Simulation summary

r2SCAN + spin-orbit coupling gives mobile electrons in Sr$_2$CaO$_3$ [Fddd] a thermopower at 600 K for a doping level of 1e+18 cm⁻³ of -612 μV K⁻¹, a thermopower at 600 K for a doping level of 1e+19 cm⁻³ of -414 μV K⁻¹, a thermopower at 600 K for a doping level of 1e+20 cm⁻³ of -222 μV K⁻¹ and a thermopower at 600 K for a doping level of 1e+21 cm⁻³ of -69 μV K⁻¹.

r2SCAN+rVV10 gives Rb$_2$PbThSe$_4$ [P2/m] a first moment of the normalized rubidium partial phonon density of states of 78 1/cm, a first moment of the normalized lead partial phonon density of states of 61 1/cm, a first moment of the normalized thorium partial phonon density of states of 96 1/cm and a first moment of the normalized selenium partial phonon density of states of 120 1/cm.

r2SCAN gives SrTiF$_6$ [Fm$\bar{3}$m] (remark: has imaginary modes) an ε$_∞$ of 1.97, an ε$_{ionic}$ of 3.55, a refractive index n of 1.40, an optical birefringence of 0.000, an optical reflectivity at photon energies below E$_g$ of 0.028 and an electronic polarisability of 9.21 Å³ per formula unit.

r2SCAN predicts that Cu$_2$ZnSiSeS$_3$ [Cm] has an elastic stiffness constant C$_{44}$ of 50.5 GPa, an elastic stiffness constant C$_{55}$ of 48.5 GPa, an elastic stiffness constant C$_{66}$ of 23.0 GPa, an elastic stiffness constant C$_{15}$ of -0.7 GPa, an elastic stiffness constant C$_{25}$ of -0.6 GPa and an elastic stiffness constant C$_{35}$ of -0.3 GPa.

r2SCAN gives paraelectric Sn$_2$P$_2$S$_6$ an ε$_∞$ of 7.11, an ε$_{ionic}$ of 25.2, a refractive index n of 2.67, an optical birefringence of 0.237, an optical reflectivity at photon energies below E$_g$ of 0.207 and an electronic polarisability of 38.5 Å³ per formula unit. Experimentally, Sn2P2S6 (Pc) has a refractive index of 2.8 (single crystal, at 1313 nm).

r2SCAN gives HfSeS [P3m1] a NLO coefficient d$_{powder}$ of 39.6 pm/V, a largest nonlinear optical coefficient d with fundamental and second harmonic polarised in the same direction of 59.1 pm/V and a Miller coefficient of 0.089 pm/V.

r2SCAN gives Ba$_2$YInO$_5$ [Cmc2$_1$] (temp. 600 K) a Λ$_{median}$ of heat-carrying phonons of 5.4 nm, a median group velocity v$_g$ of the heat carriers of 2.1 km/s and a median relaxation time of heat-carrying phonons of 2.5 ps.

r2SCAN and r2SCAN+rVV10 predicts that WMoTe$_4$ [Cmm2] has an ε$_∞$ of 14.3, an ε$_{ionic}$ of 0.87, a refractive index n of 3.78, an optical birefringence of 1.499, an optical reflectivity at photon energies below E$_g$ of 0.339 and an electronic polarisability of 30.8 Å³ per formula unit.